Simulation summary

[LAK on r2SCAN geometries] glassy InGaZnO4, Ga atom (neighbours O at 1.81, 1.81 and 1.84 Å; nearest metal Ga at 2.99 Å; 1.78 Å from the defect) at an O vacancy (charge +1; the missing O was bonded to 2 Ga and 1 Zn; nearest metals Ga at 1.7 Å, Ga at 1.8 Å, Zn at 2.0 Å, In at 3.7 Å and Zn at 3.8 Å) (remark: a learned potential made the glass; this form is never the stable one in HSE06): s contribution to the local spin moment in the PAW sphere = 0.038 electrons, p-electron spin moment of the atom within its PAW sphere = 0.050 electrons, nd↑ − nd↓ in the atom's PAW sphere = 0.011 electrons